First-principles data

At the r²SCAN+rVV10 level, the (001) facet of orthorhombic ThNi3 [Immm] shows a surface energy of 1.42 J/m².
At the r²SCAN+rVV10 level, orthorhombic Ge7SiO16 [Cmmm] shows an energy of formation of -2.03 eV per atom.
According to optB86b-vdW, InNbF8 [P-1] has a calculated least direct gap of 5.01 eV.
According to DFT-r2SCAN, the (112) facet of tetragonal Sc3Rh2Au2 [I4/mmm] has a work function of 3.94 eV.
At the DFT-HSE06 level, LiMgGa3SiTe2Se6 [P1] shows a calculated least direct gap of 2.84 eV and a calculated band gap with spin-orbit coupling of 2.71 eV.
According to DFT-HSE06, cubic Tl2Ba2Cu3F12 [Pn-3] has a calculated band gap of 4.22 eV.
At the r²SCAN+rVV10 level, the (100) facet of monoclinic Ga3Al2O6(AsO4) [C2/m] (remark: about 0.8 eV more on a face of like energy) shows a semilocal electron affinity of 3.68 eV and a semilocal ionisation energy of 7.42 eV.
According to DFT-HSE06, orthorhombic ZnAl4As2Se4 [C222] has a calculated band gap of 2.62 eV.
At the DFT-r2SCAN level, rhombohedral Mg6Ni13Rh3Si7 [R3m] shows a volume of 12.6 Å³ per atom.
At the r²SCAN+rVV10 level, K2BaB3CN2 [C2] shows an energy of formation of -0.69 eV per atom.
According to DFT-r2SCAN, the (10-110) facet of rhombohedral SrZr4CN4 [R-3m] has an adsorption energy of whole NH3 in r2SCAN of -0.79 eV.
According to r²SCAN+rVV10, the (010) facet of orthorhombic Rb5CoSe4 [Cmc21] has a surface energy of 0.32 J/m².
According to DFT-r2SCAN, the (010) surface of SrTi3O7 [P21/m] has a surface energy of 0.99 J/m².
According to r²SCAN+rVV10, tetragonal K9Sb3H5F [P4mm] has a density of 2.65 g/cm³, an energy above competing phases of -6 meV/atom and a cohesive energy of 2.34 eV/atom.
According to DFT-r2SCAN, trigonal CsLa2Te3 [P-3m1] has a net moment of 0.00 μB per atom.
According to DFT-r2SCAN, Ni4Cu2Be3Si3 [P-3m1] has a density of 6.49 g/cm³, an energy above competing phases of 39 meV/atom, a cohesive energy of 4.67 eV/atom and a states at Fermi level of 0.26 per eV per atom.
At the DFT-r2SCAN level, rhombohedral K5Li3Ba4Mg4H24 [R3m] shows an electronic permittivity by r2SCAN of 3.66.
According to DFT-r2SCAN, KBa3Sr4Ir4Ta4O24 [P-43m] has a bulk modulus of 195 GPa.
According to DFT-r2SCAN, LiZn2Ta2F15 [R-3c] has an energy of formation of -3.19 eV per atom.
At the DFT-r2SCAN level, LiCa4FePd10O16 [I-42m] shows an energy of formation of -1.47 eV per atom.
According to DFT-r2SCAN, the (130) surface of Ho3Ga5 [Cmcm] has a work function of 3.72 eV.
According to DFT-r2SCAN, orthorhombic CsPt3O6 [Cmcm] has an energy of formation of -0.78 eV per atom.
According to DFT-r2SCAN, the (0001) facet of hexagonal Cu2Al [P6122] has a surface energy of 1.34 J/m².
According to DFT-HSE06, trigonal MgCoSc2SbI4 [P3m1] has a calculated band gap of 1.21 eV.
According to DFT-r2SCAN, Mo3N4 [R-3m] has a density of 8.38 g/cm³, a cohesive energy of 5.60 eV/atom and a states at Fermi level of 0.243 per eV per atom.
At the DFT-HSE06 level, triclinic Na3InO3 [P-1] shows a calculated band gap of 2.98 eV.
According to DFT-HSE06, orthorhombic Na2Li2Cu6Mg2As4S13 [I222] has an energy of formation of -0.67 eV per atom.
At the DFT-r2SCAN level, trigonal PdPtAu [P-3m1] shows a net moment of 0.00 μB per atom.
According to r²SCAN+U, monoclinic Na2FeAlO4 [Pc] has a bulk modulus of 82 GPa.
According to r²SCAN+rVV10, cubic Ag3VS4 [P-43n] has a bulk modulus of 65 GPa.
According to DFT-r2SCAN, Pt4Cu5 [I4/mmm] has a density of 15.13 g/cm³, an energy above competing phases of 75 meV/atom, a cohesive energy of 4.79 eV/atom and a states at Fermi level of 0.61 per eV per atom.
According to DFT-r2SCAN, Ba3Au2Se2 [I213] has an energy of formation of -1.53 eV per atom.